Computed values

SrIrGe3 [I4mm] was studied in r2SCAN meta-GGA (remark: without LO-TO splitting), where its highest optical phonon frequency at Γ equals 234 cm⁻¹. Within GGA-PBEsol, Ru2CoAl3 [P4/mmm] is found to have an electronic density of states near the Fermi level (within about 0.2 eV) of 0.673 states/eV per atom, a G_Hill of 113.9 GPa, a Young's modulus E in the Hill approximation of 289.1 GPa, a C11 of 318.9 GPa, a C12 of 148.3 GPa and a C13 of 150.4 GPa.